Computed values

AgNiP in I4/mmm; PET-OMat-S (machine-learned potential); shear modulus (Hill average): 11.68 GPa; Young's modulus (Hill average): 33.84 GPa; elastic constant C11: 158.2 GPa; elastic constant C12: 66.18 GPa; elastic constant C13: 95.05 GPa; elastic constant C33: 173.5 GPa
Al₄N₃P in Cm, No. 8; PBEsol; shear modulus (Hill average): 77.22 GPa; Young's modulus (Hill average): 197.9 GPa; Poisson's ratio (Hill average): 0.282; Vickers hardness (empirical estimate): 11.66 GPa; longitudinal speed of sound in a polycrystal: 9.234 km/s
Pd₂AgS₃ in P-3m1, No. 164; MACE-MPA-0 (machine-learned potential); shear modulus (Hill average): 7.44 GPa; Young's modulus (Hill average): 21.33 GPa; elastic constant C11: 86.12 GPa; elastic constant C12: 42.51 GPa; elastic constant C13: 41.05 GPa; elastic constant C33: 70.12 GPa
Hg5STe4 in Imm2; PET-OMAD-S (machine-learned potential); shear modulus (Hill average): 12.58 GPa; Young's modulus (Hill average): 34.31 GPa; Poisson's ratio (Hill average): 0.364; longitudinal speed of sound in a polycrystal: 2.730 km/s; transverse speed of sound in a polycrystal: 1.263 km/s; elastic Debye temperature: 132.7 K
NbV₃Ni₈ in Immm, No. 71; PET-OMat-S (machine-learned potential); shear modulus (Hill average): 40.85 GPa; Young's modulus (Hill average): 114.6 GPa; highest zone-centre vibration of the computed cell: 276.4 cm⁻¹; Poisson's ratio (Hill average): 0.402; longitudinal speed of sound in a polycrystal: 5.513 km/s; transverse speed of sound in a polycrystal: 2.228 km/s
Cd₃HgZn₃S₇ in R3m, No. 160; PET-MAD-S 1.6 (machine-learned potential); shear modulus (Hill average): 20.32 GPa; Young's modulus (Hill average): 55.07 GPa; elastic constant C11: 91.87 GPa; elastic constant C12: 46.81 GPa; elastic constant C13: 44.19 GPa; elastic constant C33: 117.8 GPa
Hg₃SSe₂ in Cc, No. 9; Stillinger-Weber (force field); shear modulus (Hill average): 20.43 GPa; Young's modulus (Hill average): 54.72 GPa; Poisson's ratio (Hill average): 0.339; longitudinal speed of sound in a polycrystal: 3.221 km/s; transverse speed of sound in a polycrystal: 1.589 km/s; elastic Debye temperature: 176.9 K
CrVO4-type GaPO4 in Cmcm; PET-OMAD-S (machine-learned potential); shear modulus (Hill average): 75.23 GPa; Young's modulus (Hill average): 183.6 GPa; Poisson's ratio (Hill average): 0.220; longitudinal speed of sound in a polycrystal: 6.914 km/s; transverse speed of sound in a polycrystal: 4.141 km/s; elastic Debye temperature: 625.1 K
KZnSb in P4/nmm, No. 129; PET-OMAD-S (machine-learned potential); shear modulus (Hill average): 14.15 GPa; Young's modulus (Hill average): 35.49 GPa; elastic constant C11: 48.64 GPa; elastic constant C12: 11.97 GPa; elastic constant C13: 15.82 GPa; elastic constant C33: 33.60 GPa
Sc3Sb2S in P-3m1; MACE-MPA-0 (machine-learned potential); shear modulus (Hill average): 40.64 GPa; Young's modulus (Hill average): 101.5 GPa; elastic constant C11: 109.3 GPa; elastic constant C12: 33.86 GPa; elastic constant C13: 52.70 GPa; elastic constant C33: 112.7 GPa
Ta₅Mo₃ in Im-3m, No. 229; EAM (force field); shear modulus (Hill average): 81.08 GPa; Young's modulus (Hill average): 215.6 GPa; elastic constant C11: 293.7 GPa; elastic constant C12: 168.7 GPa; elastic constant C44: 96.52 GPa; Poisson's ratio (Hill average): 0.329
RbCsHg2As2 in P-3m1; PBEsol; shear modulus (Hill average): 16.41 GPa; Young's modulus (Hill average): 41.33 GPa; elastic constant C11: 74.64 GPa; elastic constant C12: 33.41 GPa; elastic constant C13: 9.53 GPa; elastic constant C33: 33.76 GPa
Au4SnIn in Cmmm; PET-OMat-S (machine-learned potential); shear modulus (Hill average): 14.98 GPa; Young's modulus (Hill average): 42.33 GPa; Poisson's ratio (Hill average): 0.413; longitudinal speed of sound in a polycrystal: 2.699 km/s; transverse speed of sound in a polycrystal: 1.039 km/s; elastic Debye temperature: 128.4 K
MgPbSn₂Te₄ in P2/m, No. 10; PET-MAD-S 1.6 (machine-learned potential); shear modulus (Hill average): 22.78 GPa; Young's modulus (Hill average): 57.65 GPa; Poisson's ratio (Hill average): 0.266; longitudinal speed of sound in a polycrystal: 3.340 km/s; transverse speed of sound in a polycrystal: 1.887 km/s; elastic Debye temperature: 197.3 K
Li₂CuBi in Cmcm, No. 63; PET-MAD-S 1.6 (machine-learned potential); shear modulus (Hill average): 16.02 GPa; Young's modulus (Hill average): 40.70 GPa; Poisson's ratio (Hill average): 0.270; longitudinal speed of sound in a polycrystal: 2.922 km/s; transverse speed of sound in a polycrystal: 1.639 km/s; elastic Debye temperature: 200.3 K
ZrSnBr₈ in P2, No. 3; MACE-MPA-0+D3(BJ) (machine-learned potential); shear modulus (Hill average): 5.20 GPa; Young's modulus (Hill average): 12.99 GPa; Poisson's ratio (Hill average): 0.248